tetragonal YScN2 [P4/mmm], +1.6% [110] uniaxial strain
functional: DFT (PBE)
average volume per atom: 13.3 A^3/atom

tetragonal PtCdSeTe [P4/mmm]
functional: DFT (r2SCAN)
average volume per atom: 22.2 A^3/atom